Calculated properties

Br1 Ga1 O3 Sr2 (P4/nmm), external pressure of 9 GPa
functional: DFT-HSE06
calculated direct band gap: 4.891 eV

Pd3 S8 Ta2 (P-3m1)
functional: LC-ωPBE
calculated direct band gap: 7.027 eV